Simulation summary

Crystal & Case & Method & Remark & Core-level Si 2p3/2 binding energy (from the vacuum level of the adsorbate-free surface, calibrated to one measured line) [eV] & Core-level Si 2p3/2 binding-energy shift (relative to the substrate's own line) [eV] \\
\hline
amorphous SiO$_{2}$ after drying, with 1.4 free OH/nm² and exposed, strained Si centers & Si atom (bonded to 3 O and C, and to O of the surface) of intact adsorbed Si(nPr)(OMe)3, coverage 0.69 per nm² & HSE06 ΔSCF on r²SCAN+rVV10 geometries & its lab check passed, but had no case like this; one small patch, and a learned potential made the glass; the surface is metastable, as it has a lower form & 108.73 & -0.12 \\